Calculations on cleavage fracture on a (100) plane decorated with Zr_Cu substitutional defects in Cu (copper) (space group #225) (zirconium sheet concentration 3.92/nm², equivalent to 1 in every 4 primitive planar cells, neutral supercell, split at an interlayer distance of 1.79 Å) with PBEsol on rescaled r²SCAN geometries (remark: the same calculation in r2SCAN missed its lab check) yield a relaxed ΔW_sep per Zr atom (bulk-to-surface E_seg, negative if embrittling) of -0.46 eV and a relative change in relaxed W_sep vs. the pure crystal of -8.0 %.